With r2SCAN, we obtain for L12 ScIr3 [Pm-3m] a mean Sc on-site force constant of 157 N/m and a mean Ir on-site force constant of 179 N/m.

Calculations on Bi2OS2 [C2/m] with r2SCAN+rVV10 yield a mean Bi on-site force constant of 156 N/m, a mean O on-site force constant of 173 N/m and a mean S on-site force constant of 91 N/m.

Calculations on monoclinic Y2Ba2O5 [C2/m, no. 12] with r2SCAN yield a mean Ba on-site force constant of 120 N/m, a mean Y on-site force constant of 227 N/m and a mean O on-site force constant of 120 N/m.

Calculations on LiBaAgGeS4 [I-4] with r2SCAN yield a mean Li on-site force constant of 36 N/m, a mean Ag on-site force constant of 37 N/m, a mean Ba on-site force constant of 68 N/m, a mean Ge on-site force constant of 267 N/m and a mean S on-site force constant of 120 N/m.